{"compound": "monoclinic Ru2GaBi (001)", "space_group": "P21", "system": "10.1 Å film", "method": "GGA-PBE", "remark": "doubtful: it includes the strain energy of another functional's geometry", "surface energy per unit area [J/m^2]": 0.60}
{"compound": "TiVO4", "space_group": "Pc", "system": "(010) surface, 4.6 Å film", "method": "r²SCAN", "remark": "doubtful: it includes the strain energy of another functional's geometry", "surface energy per unit area [J/m^2]": 0.89}
{"compound": "VTiCN", "space_group": "R3m", "system": "(11-20) surface, 4.4 Å film", "method": "LDA", "surface energy per unit area [J/m^2]": 3.48}
{"compound": "α-Ti (0001)", "system": "16.2 Å film", "method": "MEAM (force field)", "surface energy per unit area [J/m^2]": 2.14, "observed": "Ti (P63/mmc): mean surface energy = 1.7 J/m²"}
{"compound": "MgCd2ZnTe4", "space_group": "Cm", "system": "(010) surface, 11.5 Å film", "method": "MACE-MPA-0 (machine-learned potential)", "surface energy per unit area [J/m^2]": 0.19}
{"compound": "orthorhombic Hf2CN (010)", "space_group": "Pmmn", "system": "4.5 Å film", "method": "GGA-PBEsol", "surface energy per unit area [J/m^2]": 2.01}
{"compound": "cubic AlN (110)", "space_group": "F-43m", "system": "7.8 Å film", "method": "r²SCAN+D3(BJ)", "remark": "doubtful: it includes the strain energy of another functional's geometry", "surface energy per unit area [J/m^2]": 2.71}
{"compound": "trigonal PdNi2 (11-20)", "space_group": "P-3m1", "system": "3.9 Å film", "method": "PET-OMat-S (machine-learned potential)", "surface energy per unit area [J/m^2]": 1.87}
{"compound": "hcp Cu", "space_group": "P63/mmc", "system": "(0001) surface, 16.6 Å film", "method": "EAM (force field)", "surface energy per unit area [J/m^2]": 1.22, "observed": "Cu (Fm-3m): mean surface energy = 1.65 J/m² (solid-vapor)"}
{"compound": "tetragonal ZrO2 (100)", "system": "3.6 Å film", "method": "GGA-PBEsol", "surface energy per unit area [J/m^2]": 0.94, "observed": "ZrO2 (tetragonal, P42/nmc): mean surface energy = 0.9 J/m² (nanostructure, surface enthalpy, nanocrystalline samples, area from XRD crystallite size, oxide melt solution calorimetry)"}
{"compound": "Li2ZnSi3", "space_group": "P3m1", "system": "(11-20) surface, 4.1 Å film", "method": "GGA-PBE", "surface energy per unit area [J/m^2]": 0.73}
{"compound": "orthorhombic InGa2P3 (010)", "space_group": "Imm2", "system": "5.9 Å film", "method": "GGA-PBEsol", "surface energy per unit area [J/m^2]": 0.86}
{"compound": "monoclinic In2Ge2O7 (110)", "system": "16.0 Å film", "method": "PET-OMAD-S (machine-learned potential)", "surface energy per unit area [J/m^2]": 0.97}
{"compound": "monoclinic SnSi4C2Ge3 (010)", "space_group": "Cm", "system": "3.6 Å film", "method": "PET-OMAD-S (machine-learned potential)", "surface energy per unit area [J/m^2]": 1.00}
{"compound": "orthorhombic SrPtIn2 (001)", "space_group": "Cmcm", "system": "16.0 Å film", "method": "GGA-PBE", "surface energy per unit area [J/m^2]": 0.80}
{"compound": "GaAl2N2As", "space_group": "I-4m2", "system": "(100) surface, 10.1 Å film", "method": "LDA", "surface energy per unit area [J/m^2]": 0.93}